formula & symmetry & system & method & remark & result \\
\hline
HfSTe & P3m1, #156 & Bi at the Te position (Bi_Te), site fraction 1/9 & optB88-vdW & - & near-Fermi-level density of states (DOS, window half-width ≈ 0.4 eV) 0.277 states/eV per atom \\
NiAl & C2/m, #12 & (100) face, film 5.3 angstroms in thickness & PBEsol & - & surface energy σ 2.13 J/m² \\
WSiC2 & P63mc & neutral Si vacancy, 32-atom cell, from the pure elements & MACE-MPA-0 (machine-learned potential) & - & formation enthalpy 4.91 eV \\
Cu2ZnSnSe3S & P1, #1 & - & rev-vdW-DF2 & - & E_form -0.39 eV per atom \\
CaHfNP & R3m, #160 & - & PET-OMat-S (machine-learned potential) & - & E_form -1.31 eV per atom \\
AlB2N3 & Imm2, #44 & (100) face, film 6.8 angstroms in thickness & PBE & - & CBM depth below vacuum 3.27 eV \\
HfPt2S6 & P-31m, #162 & - & SevenNet-0+D3(BJ) (machine-learned potential) & doubtful: it relaxed to a cell whose proportions differ from the given one's by over 8%; without LO-TO splitting & highest optical phonon frequency at Γ 330 cm-1 \\
GaAl2P3 & P3m1, #156 & (11-20) face, film 5.8 angstroms in thickness & PBEsol & - & surface energy σ 1.01 J/m² \\